{"compound": "GdPtSb (111) surface", "space_group": "F-43m", "system": "outermost layer Sb, subsurface Pt, from the bulk band edges", "method": "r²SCAN", "EA [eV]": 4.58}
{"compound": "Ti3Sn2O10 (110) surface", "space_group": "Cmm2", "system": "outermost layer 5 O, subsurface Ti2Sn3, from the bulk band edges", "method": "r²SCAN", "ionization energy [eV]": 7.95}
{"compound": "PtTe", "space_group": "R-3m", "system": "neutral V_Pt defect, Pt-rich", "method": "r2SCAN+rVV10", "formation energy [eV]": 2.06}
{"compound": "Sr3Si2As4", "space_group": "C2/c", "system": "Te_As defect, site 8f at 0.24 0.43 0.25, in the growth that favours it most", "method": "r2SCAN+rVV10 with HSE06 band edges", "formation energy at the VBM for charge state +1 [eV]": 0.06, "formation energy at the VBM for charge state 0 [eV]": 1.52}
{"compound": "orthorhombic perovskite LaGaO3", "system": "Ga_La defect", "method": "DD-RSH-CAM", "transition level ε(+2/0) measured from the VBM [eV]": 1.54, "transition level ε(+2/0) measured down from the CBM [eV]": 4.93, "transition level ε(0/-2) measured from the VBM [eV]": 4.36, "transition level ε(0/-2) measured down from the CBM [eV]": 2.12}
{"compound": "LaSe2S", "space_group": "Cmcm", "method": "r2SCAN+rVV10", "exfoliation energy [meV/Å^2]": 22.4, "energy of exfoliation [meV/atom]": 44, "single-layer electronic density of states at the Fermi energy [per eV per atom]": 0.16, "monolayer work function [eV]": 5.82, "layer thickness z_max − z_min from atomic coordinates [Å]": 8.79}
{"compound": "ZrO2", "space_group": "P42/nmc", "system": "Fe on Zr's site", "method": "HSE06", "zero-phonon line energy E_ZPL for capture of a hole by the defect with charge -2 [eV]": 3.41, "relaxation energy E_rel (hole capture, initial charge -2) [eV]": 1.11, "⟨ħω⟩ (h⁺ capture, initial q = -2) [meV]": 64, "HR factor S, lower limit (h⁺ capture, charge state -2)": 17.4, "classical nonradiative hole-trapping barrier (defect charge -2 before capture) [eV]": 1.19, "emission maximum assuming radiative hole capture by a center of charge -2 [eV]": 2.30}
{"compound": "Ti9SnO20", "space_group": "C2/m", "system": "neutral O vacancy, site 4i at 0.06 0 0.25, O-rich", "method": "r²SCAN", "unrelaxed defect formation energy [eV]": 5.58, "net magnetic moment change Δμ [μ_B]": 0.0}
{"compound": "HoCuS2", "space_group": "Pnma", "system": "S_i defect, in the growth that favours it most", "method": "r2SCAN with HSE06 band edges", "remark": "further charges may be stable", "formation energy at the VBM for charge state 0 [eV]": 1.31, "formation energy at the VBM for charge state -2 [eV]": 4.77}
{"compound": "Fr2KI3", "space_group": "P-3m1", "method": "r2SCAN+rVV10", "convex hull distance ΔE_hull [meV/atom]": 47, "crystal density [g/cm³]": 4.47, "formation energy per atom including spin-orbit coupling [eV atom⁻¹]": -1.669}
{"compound": "α-CuAlCl4", "method": "r2SCAN with HSE06 band edges", "remark": "only lower bounds", "p-type doping limit above the VBM [eV]": 0.00, "depth of the n-type pinning level below EC [eV]": 2.86}
{"compound": "ZnTa2O6", "space_group": "P42/mnm", "system": "(100) surface, ending in 3 O over ZnTa2", "method": "r²SCAN", "isotropic surface stress f (tensile positive) [N/m]": -1.1}
{"compound": "Cu2Zn0.333Mg0.667SiSe4", "space_group": "Pmn21", "system": "random alloy", "method": "HSE06", "theoretical band gap [eV]": 1.92}
{"compound": "sinoite (Si2N2O)", "system": "N_O–C_N pair", "method": "HSE06", "remark": "shallow levels aren't counted", "highest stable q [e]": 2, "lowest stable charge state [e]": -2}
{"compound": "CdTe", "space_group": "P6422", "system": "Y_Cd defect", "method": "HSE06", "transition level ε(+1/0) measured from the VBM [eV]": 0.92, "donor ionization energy (+1/0) [eV]": 0.00}
{"compound": "chalcopyrite CdGeAs2", "system": "As_Cd defect, in the growth that favours it most", "method": "r2SCAN+rVV10 with HSE06 band edges", "formation energy at the VBM for charge state +3 [eV]": 2.01, "formation energy at the VBM for charge state +2 [eV]": 1.45, "formation energy at the VBM for charge state +1 [eV]": 1.17, "formation energy at the VBM for charge state 0 [eV]": 1.69, "formation energy at the VBM for charge state -1 [eV]": 2.56}